First-principles data

crystal; symmetry; case; functional; remark; surface energy [J/m2]
Au2In(101); I4/mcm; film thickness 13.6 Å; DFT (PBEsol); -; 0.87
PdAuAg4(100); C2/m; film thickness 8.5 Å; r2SCAN+SOC; doubtful: it includes the strain energy of another functional's geometry; 1.12